First-principles data

Antisite K on the Au sublattice (K_Au) in K3Au3Sb2 [R-3m, No. 166] was studied in r2SCAN+rVV10 with HSE06 band edges, where its number of unpaired electrons in the +1 charge state equals 1 and its number of unpaired electrons in the 0 charge state equals 0.00.
Within r2SCAN with HSE06 band edges, a F dopant on an O site (F_O) in wolframite-type ScNbO4 [P2/c, No. 13] (4g site at (0.28, 0.39, 0.06)) is found to have a number of unpaired electrons in the +1 charge state of 0.00 and a number of unpaired electrons in the 0 charge state of 1.
Antisite Cu on the La sublattice (Cu_La) in LaCuSe2 [P2_1/c, No. 14] was studied in r2SCAN with HSE06 band edges, where its number of unpaired electrons in the 0 charge state equals 0.00, its number of unpaired electrons in the -1 charge state equals 1 and its number of unpaired electrons in the -2 charge state equals 0.00.
The O self-interstitial (O_i) in LaBiO4 [C2/c, No. 15] was studied in r2SCAN with HSE06 band edges (remark: further charges may be stable), where its number of unpaired electrons in the 0 charge state equals 0.00 and its number of unpaired electrons in the -1 charge state equals 1.
The Li self-interstitial (Li_i) in alpha-Li3BO3 was studied in r2SCAN with HSE06 band edges, where its number of unpaired electrons in the +1 charge state equals 0.00 and its number of unpaired electrons in the 0 charge state equals 1.
A Li dopant on a Mg site (Li_Mg) in β-MgMoO4 [C2/m, No. 12] (4g site at (0, 0.18, 0)) was studied in r2SCAN with HSE06 band edges, where its number of unpaired electrons in the +1 charge state equals 0.00, its number of unpaired electrons in the 0 charge state equals 1 and its number of unpaired electrons in the -1 charge state equals 0.00.
The Br self-interstitial (Br_i) in K3B6O10Br [R3m, No. 160] was studied in r2SCAN with HSE06 band edges, where its number of unpaired electrons in the +1 charge state equals 0.00, its number of unpaired electrons in the 0 charge state equals 1 and its number of unpaired electrons in the -1 charge state equals 0.00.
Within r2SCAN with HSE06 band edges, Eu on Bi's site in Sr2Bi2O2S3 [C2/m] is found to have a number of unpaired electrons in the 0 charge state of 6, a number of unpaired electrons in the -1 charge state of 7 and a number of unpaired electrons in the -2 charge state of 8.
Within r2SCAN with HSE06 band edges, a Mg dopant on an Al site (Mg_Al) in BaAl4S7 [Pmn2_1, No. 31] (on the 4b lattice site at 0.25, 0.18, 0.42) (remark: further charges may be stable) is found to have a number of unpaired electrons in the 0 charge state of 1 and a number of unpaired electrons in the -1 charge state of 0.00.
An As dopant on a S site (As_S) in BaS2 [C2/c, No. 15] was studied in r2SCAN+rVV10 with HSE06 band edges, where its number of unpaired electrons in the 0 charge state equals 1 and its number of unpaired electrons in the -1 charge state equals 0.00.
O vacancy in CaSc2O4 [Fd-3m] was studied in r2SCAN with HSE06 band edges (remark: further charges may be stable), where its number of unpaired electrons in the +2 charge state equals 0.00, its number of unpaired electrons in the +1 charge state equals 1 and its number of unpaired electrons in the 0 charge state equals 0.00.
Within r2SCAN with HSE06 band edges, a Nb dopant on a Mo site (Nb_Mo) in Bi10Mo3O24 [C2, No. 5] (Wyck. 4c, x/a = 0.13, y/b = 0.96, z/c = 0.93) is found to have a number of unpaired electrons in the +1 charge state of 0.00, a number of unpaired electrons in the 0 charge state of 1 and a number of unpaired electrons in the -1 charge state of 0.00.
Within r2SCAN with HSE06 band edges, Li on Ca's site in Ca3Al2O6 [I4/mmm] (site 4e at 0 0 0.18) (remark: further charges may be stable) is found to have a number of unpaired electrons in the 0 charge state of 1 and a number of unpaired electrons in the -1 charge state of 0.00.
Within r2SCAN with HSE06 band edges, Mg on Sc's site in Sc6WO12 [R-3] (remark: further charges may be stable) is found to have a number of unpaired electrons in the +2 charge state of 1, a number of unpaired electrons in the +1 charge state of 0.00 and a number of unpaired electrons in the -1 charge state of 0.00.
Within r2SCAN with HSE06 band edges, a P-site vacancy (V_P) in LaSi2P6 [Cmc2_1, No. 36] (on the 4a site, fractional coordinates 0, 0.08, 0.72) is found to have a number of unpaired electrons in the +1 charge state of 0.00, a number of unpaired electrons in the -1 charge state of 0.00, a number of unpaired electrons in the -2 charge state of 1 and a number of unpaired electrons in the -3 charge state of 0.00.
A F dopant on a S site (F_S) in MgS [R3m, No. 160] (on the 3a site, fractional coordinates 0, 0, 0.53) was studied in r2SCAN with HSE06 band edges, where its number of unpaired electrons in the +1 charge state equals 0.00, its number of unpaired electrons in the 0 charge state equals 1 and its number of unpaired electrons in the -1 charge state equals 0.00.
Zn vacancy in Ag2CdZn3Ga2S8 [P1] (site 1a at 0.49 0.83 0.76) was studied in r2SCAN with HSE06 band edges (remark: further charges may be stable), where its number of unpaired electrons in the +2 charge state equals 0.00, its number of unpaired electrons in the -1 charge state equals 1 and its number of unpaired electrons in the -2 charge state equals 0.00.
Within r2SCAN+rVV10 with HSE06 band edges, the Sb self-interstitial (Sb_i) in GaAlSb2 [P-4m2, No. 115] (remark: further charges may be stable) is found to have a number of unpaired electrons in the 0 charge state of 1 and a number of unpaired electrons in the -1 charge state of 0.00.
A Co dopant on a Cd site (Co_Cd) in chalcopyrite CdSiAs2 was studied in r2SCAN with HSE06 band edges, where its number of unpaired electrons in the 0 charge state equals 3 and its number of unpaired electrons in the -1 charge state equals 2.
Within r2SCAN with HSE06 band edges, a Nb dopant on a Si site (Nb_Si) in alpha-Si3N4 (Wyck. 6c, x/a = 0.08, y/b = 0.51, z/c = 0) is found to have a number of unpaired electrons in the +1 charge state of 0.00, a number of unpaired electrons in the 0 charge state of 1, a number of unpaired electrons in the -1 charge state of 2 and a number of unpaired electrons in the -3 charge state of 0.00.
A Co dopant on a Sc site (Co_Sc) in ScInTe3 [Cmc2_1, No. 36] was studied in r2SCAN+rVV10 with HSE06 band edges, where its number of unpaired electrons in the 0 charge state equals 0.00, its number of unpaired electrons in the -1 charge state equals 3 and its number of unpaired electrons in the -2 charge state equals 2.
Within r2SCAN with HSE06 band edges, a Li dopant on a Cd site (Li_Cd) in AgCd2GaS4 [Pmn2_1, No. 31] is found to have a number of unpaired electrons in the 0 charge state of 1 and a number of unpaired electrons in the -1 charge state of 0.00.
A K dopant on a Ba site (K_Ba) in BaCa(CO3)2 [P321, No. 150] was studied in r2SCAN with HSE06 band edges (remark: further charges may be stable), where its number of unpaired electrons in the 0 charge state equals 1 and its number of unpaired electrons in the -1 charge state equals 0.00.
The O self-interstitial (O_i) in FrSc(SeO4)2 [P-3, No. 147] was studied in r2SCAN with HSE06 band edges, where its number of unpaired electrons in the +2 charge state equals 2, its number of unpaired electrons in the +1 charge state equals 1, its number of unpaired electrons in the 0 charge state equals 2 and its number of unpaired electrons in the -2 charge state equals 0.00.
A K-site vacancy (V_K) in KBi2CuS4 [Cmc2_1, No. 36] was studied in r2SCAN with HSE06 band edges (remark: further charges may be stable), where its number of unpaired electrons in the 0 charge state equals 1 and its number of unpaired electrons in the -1 charge state equals 0.00.
Within r2SCAN with HSE06 band edges, a N dopant on an O site (N_O) in Y4Zr3O12 [P-1, No. 2] (Wyckoff site 2i, x = 0.17, y = 0.43, z = 0.57) is found to have a number of unpaired electrons in the +3 charge state of 0.00, a number of unpaired electrons in the +2 charge state of 1, a number of unpaired electrons in the +1 charge state of 0.00 and a number of unpaired electrons in the -1 charge state of 0.00.
A N dopant on an O site (N_O) in Na2Te2O5 [C2/c, No. 15] (8f site at (0.15, 0.5, 0.25)) was studied in r2SCAN with HSE06 band edges (remark: further charges may be stable), where its number of unpaired electrons in the +3 charge state equals 2 and its number of unpaired electrons in the -1 charge state equals 0.00.
Within r2SCAN with HSE06 band edges, Be on Al's site in MgAl2S4 [Pnma] (site 4c at 0.41 0.25 0.91) is found to have a number of unpaired electrons in the +1 charge state of 0.00, a number of unpaired electrons in the 0 charge state of 1 and a number of unpaired electrons in the -1 charge state of 0.00.
A N dopant on an O site (N_O) in Ca2B6O11 [P2_1/c, No. 14] (4e Wyckoff site, (x, y, z) = (0.11, 0.64, 0.03)) was studied in r2SCAN with HSE06 band edges, where its number of unpaired electrons in the +2 charge state equals 1, its number of unpaired electrons in the +1 charge state equals 0.00, its number of unpaired electrons in the 0 charge state equals 1 and its number of unpaired electrons in the -1 charge state equals 0.00.
A Cr dopant on a Si site (Cr_Si) in monoclinic BaSi2O5 (8f site at (0.07, 0.11, 0.77)) was studied in r2SCAN with HSE06 band edges, where its number of unpaired electrons in the +2 charge state equals 0.00, its number of unpaired electrons in the +1 charge state equals 1, its number of unpaired electrons in the 0 charge state equals 2, its number of unpaired electrons in the -1 charge state equals 3 and its number of unpaired electrons in the -2 charge state equals 4.
Ba on La's site in BaLa2PtO5 [P4/mbm] was studied in r2SCAN with HSE06 band edges (remark: further charges may be stable), where its number of unpaired electrons in the 0 charge state equals 1 and its number of unpaired electrons in the -1 charge state equals 0.00.
Within r2SCAN with HSE06 band edges, a Cu dopant on a Mg site (Cu_Mg) in Mg3P2 [Ia-3, No. 206] is found to have a number of unpaired electrons in the +1 charge state of 2, a number of unpaired electrons in the 0 charge state of 1 and a number of unpaired electrons in the -1 charge state of 0.00.